{"formula": "ordered Ta0.5Nb0.5Co3", "sg": "P4/mmm, no. 123", "xc": "MS1", "remark": "doubtful: it includes the strain energy of another functional's geometry", "energy of mixing from TaCo3 and NbCo3 in the Pm-3m structure [meV/atom]": 0.614}
{"formula": "LiScTi2O6", "sg": "R3", "case": "neutral Li-on-Sc antisite, 40-atom cell", "xc": "r2SCAN meta-GGA", "net spin moment of the cell [μB]": 2, "largest spin moment on one atom [μB]": 0.478}
{"formula": "calcium scandium oxide", "sg": "Cmcm, no. 63", "xc": "GW (G₀W₀@r²SCAN)", "calculated band gap [eV]": 5.0}
{"formula": "Ga4PSb3", "sg": "R3m", "case": "Mg substituting for Ga (site 1 of 4), 1 in 16", "xc": "r²SCAN+D3(BJ)-ATM", "density of states within about 0.4 eV of the Fermi level [states/eV per atom]": 0.124}
{"formula": "Au2Ni4Si7", "case": "slab model of the (001) surface, approx. thickness 8 Å, Co instead of the outermost Ni", "xc": "r2SCAN meta-GGA", "calculated band gap [eV]": 0.0}
{"formula": "RuTaSi", "sg": "P2_1/m, no. 11", "case": "(010)-oriented surface, film thickness 3.7 Å", "xc": "r2SCAN meta-GGA", "work function [eV]": 4.5}
{"formula": "Sn3Ca5H", "sg": "Fmmm, no. 69", "case": "Cd substitutional on Ca (4-fold site), 1 of 20 replaced", "xc": "HSE06 hybrid DFT", "density of states within about 0.4 eV of the Fermi level [states/eV per atom]": 0.311}
{"formula": "GaAgSc", "sg": "P6_3/mmc, no. 194", "case": "(11-20)-oriented surface, film thickness 6.7 Å", "xc": "r²SCAN+rVV10", "density of states within about 0.2 eV of the Fermi level [states/eV per atom]": 0.838}
{"formula": "Cu2LiNa2FrP2", "sg": "C2/m, no. 12", "xc": "BEEF-vdW", "remark": "doubtful: it includes the strain energy of another functional's geometry", "energy of mixing from FrNa2Cu3P2 and FrNa2Li3P2 in the R-3m structure [meV/atom]": -26.45}
{"formula": "SnSc5Te5", "sg": "C2/m, no. 12", "case": "(100)-oriented surface, film thickness 12.2 Å", "xc": "WC", "density of states within about 0.2 eV of the Fermi level [states/eV per atom]": 0.404}
{"formula": "B3Si", "sg": "Imma", "case": "Tl substituting for Si (site 1 of 2), 1 in 16", "xc": "GGA-PBEsol", "remark": "doubtful: the cell isn't fully relaxed", "net spin moment of the cell [μB]": 0.888, "largest spin moment on one atom [μB]": 0.091}
{"formula": "dipotassium pentaselenide", "sg": "C2/m, no. 12", "case": "(010)-oriented surface, film thickness 12.4 Å", "xc": "HSE12s", "calculated band gap [eV]": 1.6}